compound	space group	system	observed	method	remark	result
Cu₃Pt₂	P4₂/m	(110) surface, 8.2 Å film	-	DFT-HSE06	-	D(E) averaged from about 0.2 eV below to about 0.2 eV above EF 0.391 states/eV per atom
Al₃B₂As₅	Imm2	(100) surface, 5.6 Å film	-	HISS	-	theoretical band gap 0.7 eV
chalcopyrite-type CuPN₂	-	W_Cu defect, 1 in 8	-	AM05	doubtful	net spin magnetisation per cell 0.094 Bohr magnetons; largest local spin magnetic moment μ_spin 0.067 Bohr magnetons
ZnCdMg₆O₈	C2/m	N_O defect (site 3 of 4), 6.25% N	-	DSH	doubtful	theoretical largest eigenvalue gap in the neighborhood of the Fermi level 2.873 eV
Ni₄CoFeS₈	I4̄m2	neutral V_S defect (next to 1 Fe and 3 Ni), 28-atom cell, from the pure elements	-	DFT (LDA)	doubtful: it includes the strain energy of another functional's geometry	defect formation enthalpy ΔHf 3.4 eV
Sr5Si2As	I4/mcm	neutral Si vacancy, 32-atom cell	-	r2SCAN+SOC	-	D(E) averaged from about 0.4 eV below to about 0.4 eV above EF 0.387 states/eV per atom
FePd2O6	-	sheet	-	r2SCAN+rVV10	doubtful: the cell's symmetry or starting geometry may have kept it from a lower structure	D(E) averaged from about 0.4 eV below to about 0.4 eV above EF 0.321 states/eV per atom; spin polarization around the Fermi energy 90.14 %
ZnCd₃S₃Se	Cm	Ga_Zn defect, 1 in 4	-	DFT-HSE06	-	substitutional energy 1.4 eV
BaTiV2O8	P-3m1	-	-	M08-SO	-	theoretical largest eigenvalue gap in the neighborhood of the Fermi level 7.020 eV; theoretical E_gap (HOMO-LUMO) 7.020 eV
Se₄TeO	C2	-	-	rev-vdW-DF2	doubtful	photon energy at which the absorption coefficient reaches 10 μm⁻¹ 1.390 eV; refractive index n (λ = 589 nm) 4.583
La2Rh2In	P4/mbm	-	-	DFT-r2SCAN	doubtful	D(E) averaged from about 0.2 eV below to about 0.2 eV above EF 0.523 states/eV per atom
PdCs₂H₂	Pnnm	(001) surface, 16.3 Å film	-	r2SCAN+SOC	doubtful: it includes the strain energy of another functional's geometry	surface formation energy 0.2 J/m²
Ga₃Fe₂	P3̄m1	(0001) surface, 19.5 Å film	-	HSEsol	doubtful: it includes the strain energy of another functional's geometry	surface formation energy 1.8 J/m²
NaLiTe	P4/nmm	(100) surface, 13.4 Å film	-	DFT-r2SCAN	-	electron affinity 2.2 eV
D019 Ti3In	P63/mmc	-	a = 5.89 Å (D0_19 (Ni3Sn type), 298 K, X-ray diffraction)	DFT-r2SCAN	-	a 5.901 Å; c 4.770 Å; ρ_calc 5.966 g cm⁻³; mean NN distance 2.927 Å; minimum interatomic distance 2.924 Å
CoRu₄Ta₂Ti₃	P4mm	(110) surface, 6.4 Å film	-	DFT-r2SCAN	-	D(E) averaged from about 0.2 eV below to about 0.2 eV above EF 0.742 states/eV per atom
Ni₅Ru	Amm2	-	-	SevenNet-0 (machine-learned potential)	-	cell volume per atom 11 Å3/atom
Ni₂Mn	-	(001)-oriented slab, about 11 Å thick ({100} on the underlying cubic axes), with Pd for the outermost Mn	-	DFT-PBEsol	-	electron work function 5.1 eV
Au₂RbPSe₄	I222	(010) surface, 8.0 Å film	-	DFT-HSE06	-	theoretical band gap 2.9 eV
B₄AsP₃	P4̄3m	-	-	DFT-PBEsol	-	direction-averaged hole mass mh (harmonic mean) 0.275 m₀; polycrystalline shear modulus in the Voigt-Reuss-Hill approximation 153.1 GPa; Hill Young's modulus EH 349.8 GPa; largest normal-mode wavenumber at the simulation cell's Brillouin-zone center 784.8 cm^-1; median optical excitation energy 5.797 eV; ΔH_mix relative to BP (F4̄3m) and BAs (F4̄3m) 11.21 meV/atom
Bi2S2Se	R-3m	sheet, 1 layer	-	r2SCAN+D3(BJ)	-	theoretical band gap 1.4 eV
Mn2Pd4InSn	R-3m	-	-	DFT-HSE06	-	D(E) averaged from about 0.4 eV below to about 0.4 eV above EF 0.281 states/eV per atom; spin polarization around the Fermi energy -15.00 %; largest local spin magnetic moment μ_spin 4.455 Bohr magnetons
Al₂Ga₂InP₃Sb₂	C2	-	-	DFT-r2SCAN	doubtful	average electron effective mass 0.16 m₀
ZnCuF₅	C2/c	-	-	vdW-DF2	not the ground state; doubtful: the moment doesn't fit the electron count, so bands are partly filled on this k-mesh	largest local spin magnetic moment μ_spin 0.867 Bohr magnetons
AlIn₂BSb₄	Cm	(010) surface, 8.6 Å film	-	DFT-r2SCAN	-	ionization energy 4.9 eV
SnHgLa₄Mg₂	Pmmm	-	-	DFT (LDA)	-	D(E) averaged from about 0.4 eV below to about 0.4 eV above EF 1.040 states/eV per atom
NiZrSi₂	Cmcm	Cu_Ni defect, 1 in 8	-	BLYP	doubtful: it includes the strain energy of another functional's geometry	substitutional energy 1.4 eV
HInO₂	P2₁3	neutral V_In defect, 64-atom cell	undoped HInO2 (phase not stated): band gap = 3.7 eV	r2SCAN+D4	-	theoretical largest eigenvalue gap in the neighborhood of the Fermi level 1.464 eV; theoretical E_gap (HOMO-LUMO) 1.464 eV
Al₂La₂SiGeO₁₀	C2	-	-	DFT-PBEsol	-	cell volume per atom 12 Å3/atom
Sr₅S₄Se	C2/m	(100) surface, 6.1 Å film	-	DFT-PBEsol	-	theoretical band gap 0.6 eV
Hf2ZnN	-	(11-20) film, about 10 Å thick (on the ordered crystal's own axes), with Mg for the outermost Zn	-	DFT-PBEsol	-	electron work function 3.5 eV
MoWS₂Te₂	Pm	nanosheet, 1 layer	-	r2SCAN+D3(BJ)	-	energy of cleavage 0.5 J/m²